First-principles data

compound, space group, case, method, calculated band-gap energy [eV], experimental value
elemental tin (Sn), -, "(100)-oriented slab, thickness of about 12 Å, with substitution of the outermost Sn by Sb", DFT-PBE, 0.00, -
Rb₂CaH₄, I4/mmm, "(001) facet, 21.9 Å slab", DFT (LDA), 2.83, -
HfPtSi, F4̄3m, -, HSE06@PBE, 1.51, -
B1 lithium chloride, -, -, rSCAN, 7.11, band gap 9.4 eV (NaCl structure)
HfZrTi₂O₈, I4̄m2, -, HSE03, 4.79, -
Ga₂Al₃P₂As₃, Cm, "(010) facet, 5.9 Å slab", SCAN, 0.52, -
Sn5S3Se7, Cm, "sheet, 1 layer", HSE06@PBE, 1.50, -
Al₃InSb₄, P4̄3m, -, HSE06+D3(BJ), 1.50, -